Q: What does LAK on r2SCAN geometries give for an O atom (bonded to 2 In, 1 Ga and 1 Zn; to 1 In, 1 Ga and 1 Zn without the defect; 3.64 Å from the defect) at an O vacancy holding one H (charge -1; as H on metal; the missing O was bonded to 1 In, 1 Ga and 2 Zn; nearest metals Ga at 1.7 Å, Zn at 2.0 Å, Zn at 2.4 Å, In at 3.1 Å and Ga at 3.2 Å) in amorphous InGaZnO4 (remark: such values missed their lab check; a learned potential made the glass; it may ionize in a larger cell; metals trap two of the electrons, and in HSE06 such forms are almost never as stable as charge +1)?
A: The ¹⁷O quadrupolar coupling constant C_Q is 2.70 MHz.

Task: estimate the r2SCAN with semicore states result for an O atom (bonded to 2 In, 1 Ga and 1 Zn at 1.95 to 2.26 Å) in amorphous phase of In-Ga-Zn-O with 2:1:2 cation stoichiometry (quenched sample no. 3, free of defects) (remark: such values missed their lab check; a learned potential made the glass).
Answer: ¹⁷O quadrupolar coupling constant C_Q 2.40 MHz

Task: estimate the LAK on r2SCAN geometries result for an O atom (bonded to 2 Ga and 2 Zn at 1.86 to 2.22 Å) in a-Ga-Zn-O (cation ratio Ga:Zn = 1:1) (quenched sample no. 2, free of defects) (remark: such values missed their lab check; a learned potential made the glass).
Answer: ¹⁷O quadrupolar coupling constant C_Q -3.21 MHz

Q: What does r2SCAN give for an O atom (bonded to 2 In and 2 Zn; 3.61 Å from the defect) at interstitial H (charge -1; as a hydroxyl; nearest metals Ga at 2.5 Å, Zn at 2.6 Å, Zn at 2.6 Å, In at 2.6 Å and Zn at 2.7 Å) in amorphous phase of In-Ga-Zn-O with 1:1:4 cation stoichiometry (remark: such values missed their lab check; a learned potential made the glass; it may ionize in a larger cell; metals trap two of the electrons, and in HSE06 such forms are almost never as stable as charge +1)?
A: The ¹⁷O quadrupolar coupling constant C_Q is 1.86 MHz and the electric field gradient asymmetry parameter is 0.54.

Q: What does r2SCAN with semicore states give for an O atom (bonded to 3 In and 1 Zn at 2.00 to 2.32 Å) in amorphous phase of In-Ga-Zn-O with 4:1:1 cation stoichiometry (quenched sample no. 4, free of defects) (remark: such values missed their lab check; a learned potential made the glass)?
A: The ¹⁷O quadrupolar coupling constant C_Q is -2.74 MHz.